r2SCAN gives a neutral aluminum vacancy in Hf<sub>2</sub>NbAl (P4/mmm) (32-atom cell) a density of states within about 0.4 eV of the Fermi level of 0.921 states/eV per atom.
PBEsol gives InGa<sub>4</sub>ScN<sub>6</sub> (Pmm2) an energy of mixing from Ga5ScN6 and In5ScN6 in the Pmm2 structure of 12.78 meV/atom and a hole mass (harmonic mean over directions) of 0.491 m_e.
r2SCAN+SOC gives rock-salt TaC (Fm-3m) a density of states within about 0.4 eV of the Fermi level of 0.305 states/eV per atom.
r2SCAN+D3(BJ) gives Au<sub>2</sub>AgAl(110) surface (P4/mmm) (6.6 Å film) a surface energy of 1.28 J/m².
r2SCAN+SOC predicts that a neutral C interstitial in Zr5N5O2 (C2/m) (36-atom cell) has a density of states within about 0.4 eV of the Fermi level of 0.087 states/eV per atom.
r2SCAN predicts that Sc<sub>4</sub>RhNi<sub>2</sub>Zn (R-3m) has a lattice constant a of 4.536 Å and a lattice constant c of 22.32 Å.
HSE06 gives BaCu<sub>2</sub>In(11-20) surface (R-3m) (4.5 Å film) a calculated band gap of 0.00 eV.
LDA gives ordered Cd<sub>0.25</sub>Zn<sub>0.5</sub>Hg<sub>0.25</sub>S<sub>0.25</sub>Te<sub>0.75</sub> (Amm2) a formation energy of -0.30 eV per atom.
HSE06 gives SrYO(001) surface (C2/m) (7.8 Å film) a density of states within about 0.2 eV of the Fermi level of 0.544 states/eV per atom.
LDA gives Ti<sub>2</sub>Cr<sub>2</sub>CN<sub>3</sub> (R-3m) a density of states within about 0.2 eV of the Fermi level of 0.976 states/eV per atom and a largest spin moment on one atom of 0.000 μB.
HSE06 gives Ca<sub>3</sub>Sn<sub>5</sub>GeP<sub>6</sub> (Cm) a calculated band gap of 0.00 eV.
HSE06 predicts that the (100) surface of Ti3Sn2N5 (C2/m) (5.0 Å film) has a calculated band gap of 0.00 eV.
optB86b-vdW predicts that YScIrZn (F-43m) has a density of states within about 0.2 eV of the Fermi level of 0.567 states/eV per atom and a mean Fermi velocity of 5.304 10⁵ m/s.
PBEsol predicts that ScZrSnC(11-20) surface (P6<sub>3</sub>mc) (6.7 Å film) has a work function of 3.09 eV.
r2SCAN predicts that As substituting for Te in Rb5NaO2Te (P4/mmm) (1 in 4) has a substitution energy of 2.84 eV.
TM predicts that carbon at the phosphorus position (site 1 of 3) in Ga<sub>6</sub>Al<sub>2</sub>N<sub>5</sub>P<sub>3</sub> (Pm) (1 in 6) (remark: doubtful: it includes the strain energy of another functional's geometry) has a substitution energy of 1.32 eV.
PBEsol gives L12 UAl<sub>3</sub> (remark: not the ground state; doubtful) a mean Fermi velocity of 1.925 10⁵ m/s.
HSE06 gives Ti<sub>3</sub>Te(111) surface (Pm-3m) (7.1 Å film) a work function of 3.73 eV.
optB88-vdW gives ordered Ga<sub>0.8</sub>Al<sub>0.2</sub>P<sub>0.6</sub>As<sub>0.4</sub>(11-20) surface (R3m) (5.9 Å film) an electron affinity of 5.06 eV.
PBEsol gives CsAlTe<sub>2</sub> (C2/c) a transverse speed of sound in a polycrystal of 1.165 km/s and an elastic Debye temperature of 113.5 K.
r2SCAN gives the (11-20) surface of RbNaTlBi (R3m) (7.9 Å film) a mean distance to the nearest neighbour of 3.189 Å, a distance between the film's outermost nuclei of 6.606 Å and a shortest distance between two atoms of 3.006 Å.
r2SCAN+D3(BJ) predicts that a two-dimensional crystal of AgS<sub>2</sub> (Fmmm) (1 layer) has a cleavage energy of 0.33 J/m².
r2SCAN gives CaTi<sub>2</sub>WO<sub>8</sub>(010) surface (C2/m) (9.6 Å film) an ionization potential of 7.29 eV.
r2SCAN predicts that the (100) surface of LuBiO3 (Pnma) (9.1 Å film) has an electron affinity of 3.16 eV.
PBEsol+DMFT predicts that VMo<sub>2</sub>S<sub>4</sub> (P-1) has a largest lasting moment of a d shell in the paramagnet of 2.061 μB and a largest instantaneous moment of a d shell of 2.525 μB.
SCAN+rVV10 predicts that V7Mo2 (C2/m) has a density of states within about 0.2 eV of the Fermi level of 1.329 states/eV per atom.
r2SCAN predicts that tungsten at the molybdenum position in ZrMo<sub>2</sub>B<sub>4</sub> (C2/m) (1 in 10) has a substitution energy of 0.18 eV.
PBEsol gives SrCu<sub>4</sub>Ga<sub>4</sub> (I4/m) (remark: without LO-TO splitting) a highest zone-center phonon frequency of 277 cm⁻¹.
DD-RSH-CAM predicts that Ba substituting for K in FrKCl2 (R-3m) (1 in 7) has a largest spin moment on one atom of 0.025 μB.
r2SCAN gives Ca<sub>3</sub>SiO (Imma) a hole mass (harmonic mean over directions) of 0.098 m_e.
HSE06 gives a neutral F vacancy (next to 1 Ga) in Ag2CrGaF8 (Cmmm) (24-atom cell) (remark: doubtful: the moment doesn't fit the electron count, so bands are partly filled on this k-mesh) a calculated widest gap near the Fermi level of 2.563 eV, a calculated gap between filled and empty levels of 0.000 eV, a net spin moment of the cell of 6 μB and a largest spin moment on one atom of 2.556 μB.
PBEsol predicts that Ga<sub>4</sub>GeSb<sub>2</sub>Te(100) surface (I-42m) (15.1 Å film) has an ionization potential of 4.31 eV.